Computed values

[HSE06 with spin-orbit coupling where it matters, over all directions] holmium gallium oxide (Ho3GaO6) (space group Cmc2_1) (remark: without spin-orbit coupling): effective mass of electrons = 0.44 m0
[r2SCAN meta-GGA] intermetallic ErTl2 (space group Cmmm) (remark: 4f levels left out): calculated band-gap energy = 0.00 eV
[r2SCAN meta-GGA] Ru4Ir3 (space group P63/m), (11-20) surface: work function = 4.86 eV
[r2SCAN+D4] tantalum platinum telluride (Ta2PtTe7) (space group C2/m): cell volume per atom = 28.1 Å³/atom
[r2SCAN meta-GGA] NdCu4Al8 (space group I4/mmm), (100) surface: E_surf = 1.09 J/m2
[r2SCAN+rVV10] intermetallic CaMgAg (space group Pnma): cell volume per atom = 24.5 Å³/atom
[the study of doping limits (r2SCAN, against HSE06's band edges)] magnesium zinc sulfide (Mg2ZnS3) (space group Cmc2_1): p-type Fermi-level pinning energy above the valence-band maximum = 0.23 eV, n-type pinning energy below the CBM = 0.28 eV
[r2SCAN meta-GGA] Ti2Ta4Al7 (space group R-3m): formation enthalpy = -0.35 eV/atom
[r2SCAN+rVV10] intermetallic Sc2Fe3Ru (space group P6_3/mmc), neutral iron monovacancy: vacancy-induced Δμ_tot = -1.35 μB
[r2SCAN meta-GGA] gadolinium iridium boride (GdIr3B2) (space group P6/mmm), (11-21) slab: E_surf = 2.05 J/m2
[r2SCAN meta-GGA] intermetallic Fe3CoAl4 (space group I4/mmm): compression modulus = 133 GPa
[r2SCAN+rVV10] MgB2C2 (space group Cmce): formation enthalpy = -0.23 eV/atom